First-principles data

Q: What does r2SCAN+rVV10 give for the reaction Si-H* + Zr(MeCp)2Me(OMe) → Si-Zr(MeCp)2(OMe)* + CH4 (ligand exchange on a hydrogen-ended surface) on H/Si(100)-(2×1) with one H at each end of every dimer (1.18 nm² cell) (remark: not checked against measurements; crowded by its periodic images)?
A: The E_act (adsorbed reactants → TS) is 1.22 eV, the energy of the transition state with respect to the infinitely separated reactants is 0.56 eV, the E_a,rev (from adsorbed products) is 1.52 eV and the overall kinetic barrier (largest E_later − E_earlier over all pairs of states, counting desorption) is 1.22 eV.

Task: estimate the rev-vdW-DF2//r2SCAN+rVV10 result for the etch step (*C)2CH2 + H(g) → (*C)CH3 + *C• (H• breaking the C-C back bond; once the site has reacted with 1 H2) on diamond(100)-(2×1) with H on both atoms of every dimer, one each (1.01 nm² cell) (remark: r2SCAN+rVV10 missed its lab check on barriers; semilocal DFT tends to lower or remove radicals' barriers).
Answer: E(TS) − E(adsorbed state) 1.30 eV, E_TS relative to the separated reactants 1.20 eV, reverse barrier 1.24 eV and highest overall barrier between any state and a later state on the energy profile 1.30 eV

Task: estimate the rev-vdW-DF2//r2SCAN+rVV10 result for the reaction O-Ta(NMe2)4* + H2 → O-TaH(NMe2)3* + HNMe2 (co-reactant's ligand exchange; following O-H* + Ta(NMe2)5 → O-Ta(NMe2)4* + HNMe2; the grafted Ta is bonded to one O of the surface) on α-cristobalite SiO₂(101) with a single-silanol density of 4.9 nm⁻² (1.63 nm² cell) (remark: r2SCAN+rVV10 missed its lab check on barriers).
Answer: E_act (adsorbed reactants → TS) 0.96 eV, energy of the transition state with respect to the infinitely separated reactants 0.90 eV, E_a,rev (from adsorbed products) 1.02 eV and overall kinetic barrier (largest E_later − E_earlier over all pairs of states, counting desorption) 1.00 eV

Task: estimate the r2SCAN on r2SCAN+rVV10 geometries result for the reaction W-O + H2S → W-SH + H-O of one molecule with one W-O bond in vitreous WO₃ (at the bond with the lowest transition state found) (remark: barely checked against measurements; a learned potential made the glass; its cells are open ones, with large voids; probably about 0.2 eV too low, to judge by coupled cluster on molecules; the search is unsure in glasses with a metal; the attacked bond doesn't fully break; includes the molecule's move from another atom, where it may react more easily).
Answer: energy barrier relative to the most stable pre-reaction complex at the bond 0.54 eV